DFT results

We ran BLYP on Cu at the Ag position in hexagonal Ag2MgBa4 [P63/mmc] (1 in 12) and found that its density of states within about 0.4 eV of the Fermi energy is 0.918 states/eV per atom.
We ran DFT-r2SCAN on O at the P position (site 2 of 6) in monoclinic Mo3WP6As2 [Cm] (1 in 18) and found that its density of states within about 0.4 eV of the Fermi energy is 0.232 states/eV per atom.
We ran DFT-HSE06 on a neutral vacant Ag site (site 1 of 3) in monoclinic Ag5F6 [C2/m] (33-atom cell) and found that its density of states within about 0.4 eV of the Fermi energy is 0.326 states/eV per atom.
When orthorhombic VMo3S6Se2 [Imm2] is calculated with GFN1-xTB (tight binding) (remark: doubtful: it relaxed to a cell whose proportions differ from the given one's by over 8%), the density of states within about 0.4 eV of the Fermi energy is 0.637 states/eV per atom.
When neutral P on the Sn site in tetragonal SnPd4BaP2 [P4/mmm] (32-atom cell) is calculated with vdW-DF-C09, the density of states within about 0.4 eV of the Fermi energy is 0.573 states/eV per atom.
We ran DFT-r2SCAN on a neutral N vacancy in Mg6In2N [P4/mmm] (36-atom cell) and found that its density of states within about 0.4 eV of the Fermi energy is 0.326 states/eV per atom.
We ran r2SCAN+SOC on monoclinic Al3Ga8 [C2/m] and found that its density of states within about 0.4 eV of the Fermi energy is 0.349 states/eV per atom.
When rhombohedral Zr8C5N3 [R-3m] is calculated with DFT-HSE06, the density of states within about 0.4 eV of the Fermi energy is 0.186 states/eV per atom.